[r²SCAN+rVV10] clean silicon (111) surface with a 2×2 array of adatoms, reaction SnH4(g) → SnH3* + H* (dissociative adsorption; SnH3 goes to the Si adatom and H to the Si rest atom) at an adatom and the nearest rest atom (bare Si and bare Si), 1.54 nm² supercell (remark: not checked against measurements): adsorption energy before reaction (negative if bound) = -0.28 eV, reaction energy (from the separated reactants to the product, at the best site found) = -2.26 eV
[HSE06-D3(BJ)//r²SCAN+rVV10 with a ωB97M-V cluster correction] a-SiO2 with a free-OH surface coverage of 1.4 groups/nm², etch step (*O)2SiF2 + Cl2(g) → (*O)SiClF2 + *OCl (Cl2 breaking the Si-O back bond; once the site has reacted with 1 HF), fourfold-coordinated Si, initially 1.58/1.58 Å from its F neighbors and 1.59/1.60 Å from its O neighbors, 1.59 Å bond dissociates, 1.45 nm² simulation cell (remark: not checked against measurements; one patch of a glass that a learned potential made; one site of one small amorphous model; the surface is metastable, as it has a lower form): adsorption energy before reaction (negative if bound) = -0.39 eV, reaction energy (from the separated reactants to the product) = 1.21 eV